crystal  space group  system  method  remark  result
an extra W atom in amorphous GeS2  -  charge +1, mean over cells' lowest sites  r²SCAN  this method missed its lab check; a learned potential made the glass; charge or spin leaves the guest in some cells; the guest binds to a flaw of the glass in some cells; an electronic state is unsure  first-neighbour distance of the W atom 2.15 Å
an extra W atom in amorphous GeSe  -  charge 0, mean over cells' lowest sites  r²SCAN  this method missed its lab check; a learned potential made the glass  first-neighbour distance of the W atom 2.48 Å
excess W atom in non-crystalline SiO₂  -  charge state +2, averaged over the lowest-energy site in each cell  r²SCAN  this method missed its lab check; a learned potential made the glass  first-neighbour distance of the W atom 2.06 Å
Si  Fd-3m  interstitial W at the perfect screw dislocation, Burgers vector 1/2⟨110⟩, line along ⟨110⟩, core structure: glide set, reconstructed with a double period, one defect per 15.4 Å of line  r²SCAN  -  nearest-neighbour distance of W in the bulk, charge state 0 2.44 Å; Löwdin atomic charge on W in the bulk (q = 0) 0.04 e; defect-induced volume change upon relaxation in the bulk, charge 0 2.5 Å³